DFT results

Ti2VSi3 (Amm2, no. 38) by AM05 → density of states within about 0.2 eV of the Fermi level 0.652 states/eV per atom
sulfur (S) (Pm-3m, no. 221) by DFT-r2SCAN → density of states within about 0.2 eV of the Fermi level 0.436 states/eV per atom